Calculated properties

With DD-RSH-CAM, we obtain for vanadium (V, which isn't a vacancy) on Al's site in wurtzite AlN (space group P63mc) (remark: this method missed its lab check on levels) an emission FWHM at 300 K for electron capture in charge state +1 of 0.73 eV.